Formula & Theory & Nearest-neighbour distance to B at the saddle point for the most facile hop [angstrom] & Elevation above the unadsorbed surface's outermost atom at the activated state of the easiest hop [angstrom] & Bader charge in the transition state (TS) of the easiest hop [e] & Size of the adatom's Hirshfeld spin moment at the activated state of the easiest hop [μB] \\
\hline
single Al adatom on monolayer h-BN under 1.5% of biaxial tension & r2SCAN+rVV10 & 2.99 & 2.89 & 0.07 & 0.81 \\